Calculated properties

TiZrLa$_{2}$Ge$_{2}$ in P$\bar{4}$m2, tetragonal
functional: MACE-MPA-0 (machine-learned potential)
c$_{44}$: 22.72 GPa
maximum zone-centre phonon frequency ω$_{max}$ of the modelled cell: 185.8 cm^-1
Voigt-Reuss-Hill Poisson ratio ν$_{VRH}$: 0.286
longitudinal sound speed in the polycrystalline material: 3.829 km/s
transverse acoustic velocity v$_{T}$ in polycrystalline form: 2.098 km/s
Debye temperature Θ$_{D}$ from the average sound velocity: 240.5 K